DFT results

crystal	space group	case	functional	remark	result
diffusion of the interstitial B in bulk RuAl	-	-	DFT (r2SCAN)	this method missed its lab check	energy barrier for migration 1.38 eV
SiHI2 adsorbed on Si-terminated C54-TiSi2(111) precovered with 5.9 I per nm²	-	1.36 nm² cell	RPBE//rev-vdW-DF2	the same calculation in rev-vdW-DF2 missed its lab check on clean surfaces; the surface itself rearranges; the layer rearranges into a higher form than its reference, and a lower one may exist; the layer has a lower arrangement that the search missed	ΔE_f (vs. HI(g), SiH₄(g), H₂(g)) -0.06 eV; E_ads − E_ads(clean surface), positive if weaker 1.41 eV
Ru₂Si	Pnma, #62	free-standing 0.8 nm thick (010) film, 4-atomic-layer-thick film	PBEsol on rescaled r²SCAN geometries	not checked against measurements	excess energy with respect to bulk at 0 K 0.516 eV/atom; excess energy normalized by the nominal surface area at 0 K 2.57 J m⁻²
adsorbate-free Ge(100) with buckled Ge-Ge dimers in a p(2×2) arrangement	-	C atom (in C2H6In; bonded to 3 H and In; one of 2 alike) of the adsorbed product of the step InMe3 → InMe2* + Me*, θ = 0.78 nm⁻²	r²SCAN+rVV10	the product may have lower forms	bond distance R(C–H) 1.09 angstrom; bond distance R(C–In) 2.17 angstrom; perpendicular height above the outermost heavy atom of the adsorbate-free substrate 1.9 angstrom
elemental ruthenium (Ru)	P6₃/mmc, #194	S on Ru's site at the basal ⟨a⟩ edge dislocation, slip vector 1/3⟨11-20⟩, slip plane (0001), line sense along ⟨1-100⟩, linear defect density 1 per 9.3 Å	RPBE on PBEsol geometries	the same calculation in r2SCAN missed its lab check in other metals	defect–dislocation interaction energy, with attraction counted as positive 2.65 eV
a 3-atom Sn cluster on Si(100)-(2×1), with one H on each dimer atom	-	lowest form found, unreacted with the surface	rev-vdW-DF2	the same calculation in r2SCAN+rVV10 missed its lab check; rests on an intact structure that is metastable against reacting with the surface; the program warned about an electronic state; the heaped form may be barely stable, or a saddle	per-atom atomization energy of the supported cluster, to free atoms and the bare surface 2.18 eV
MoN	Pnma	Cl migration by the interstitial mechanism, at rest Cl takes a site of N and pushes that atom out, at the highest saddle for diffusion along [010], Cl next to 4 Mo and 4 N, host Mo displaced off the lattice sites	DFT (r2SCAN)	-	lower vibrational energy ħω of Cl perpendicular to the migration path (host atoms fixed) 30 meV; higher vibrational energy ħω of Cl perpendicular to the migration path (host atoms fixed) 82 meV
*HCOOH → *COOH + *H on PF₃*-precovered Ir(111), 2.9 PF₃* nm⁻²	-	in-plane cell area 1.03 nm²	rev-vdW-DF2	not checked against measurements	energy change of the surface reaction, each species adsorbed on its own -0.72 eV